DFT results

## interstitial H near the interface of Al2O3 on As-terminated In0.5Ga0.5As(001), 1.2 Å into the In0.5Ga0.5As from interface 2, the lower As-terminated (001) face of In0.5Ga0.5As against Al2O3, bonded to 1 As at charge +1, bonded to 1 As at charge -1
TASK results
remark: one site in one model; shallow levels aren't counted; includes a wider rearrangement of the stack
stable charge with the Fermi level at the VBM of In0.5Ga0.5As: 1 e
stable charge with the Fermi level at the CBM of In0.5Ga0.5As: -1 e